Calculated properties

HfRu₂Se₆ in Pbca, no. 61 was studied in r2SCAN+rVV10, where its density equals 8.10 g/cm³, its energy above competing phases equals 233 meV/atom, its cohesive energy equals 4.68 eV/atom and its states at Fermi level equals 0.05 per eV per atom.

Within r2SCAN, Sr₂TiReO₆ in P4/mcc, no. 124 is found to have a formation energy of -2.90 eV per atom.

SrMn₂Co₂Al₂Sn₂ in P4mm, no. 99 was studied in r2SCAN, where its shear modulus equals 46 GPa and its Young's modulus equals 113 GPa.

BaNi₂Cu₂Au₂ZnSn₂ in I4/mmm, no. 139 was studied in r2SCAN, where its magnetic moment equals 0.00 μB per atom.

CuIn₃Te₅ in P6₃/mmc, no. 194 was studied in r2SCAN+rVV10, where its density equals 6.46 g/cm³, its energy above competing phases equals 155 meV/atom, its cohesive energy equals 2.96 eV/atom and its states at Fermi level equals 0.50 per eV per atom. Measurements on CuIn3Te5 (sphalerite, F-43m) find a density of 5.94 g/cm³ (directly measured, not X-ray).

Th₄PaPt₄Cd in P4/m, no. 83 was studied in r2SCAN (remark: the magnetic order is undecided), where its largest atomic moment equals 0.76 μB, its magnetisation equals 0.06 T, its size of the spin polarisation at Fermi level equals 2 % and its lead of parallel spins over the best other order equals 3 meV per magnetic atom.

TiNb₄Te₂Se₆ in P6₃/mmc, no. 194 was studied in r2SCAN, where its formation energy equals -1.00 eV per atom.

Within r2SCAN, ZrFe₂Cu in R3m, no. 160 is found to have a magnetic moment of 0.98 μB per atom.

Sr₃Co₂O₅Br₂ in C2, no. 5 was studied in HSE06+D3, where its volume equals 18.3 Å³ per atom.

Within r2SCAN+rVV10, the (110) surface of PdAg2S in Cmcm is found to have a surface energy of 0.84 J/m².

Within r2SCAN, the (211) surface of Au in Fm-3m is found to have a surface energy of 0.99 J/m². As measured, Au (Fm-3m) has a mean surface energy of 1.4 J/m² (solid-vapor).

Within r2SCAN, Pd₂PtCuHg₂ in P3m1, no. 156 is found to have a formation energy of -0.12 eV per atom.

MgZrAs₂Se₆ in Pc, no. 7 was studied in r2SCAN+rVV10, where its volume equals 24.1 Å³ per atom.

Within r2SCAN, a (101)-oriented V₅GaSb₂ surface in I4/mcm, no. 140 (remark: may be polar) is found to have a surface energy of 1.46 J/m².

Sr₃Fe₂Sc₂As₂O₅ in I4/mmm, no. 139 was studied in r2SCAN, where its magnetic moment equals 0.00 μB per atom.

Zn3NiS5 in Cmc21 was studied in r2SCAN+rVV10, where its volume equals 18.1 Å³ per atom.